Simulation summary

According to r2SCAN+rVV10, a wurtzite Al0.67Sc0.33N(0001) film sandwiched between Si-terminated CoSi2(111) electrodes under short-circuit conditions (8 cation planes thick, ordered alloy with zigzag chains of the rarer cation, fluorite-type CoSi2 strained to fit the film, abrupt single-domain model, polarized from bottom to top, with one N moved from the film's outermost layer into the electrode at the top interface, one per 83 Å², neutral cell) (remark: not checked against measurements; an electrode reconstructed) has a minimum vacancy–silicon separation after structural relaxation of 2.60 angstrom, a minimum vacancy–scandium separation after structural relaxation of 2.24 angstrom, a minimum vacancy–nitrogen separation after structural relaxation of 2.98 angstrom, a minimum vacancy–aluminum separation after structural relaxation of 1.91 angstrom, a distance from the moved N to the nearest Si (after relaxation) of 1.76 Å and a distance from the moved N to the nearest Co (after relaxation) of 1.92 Å.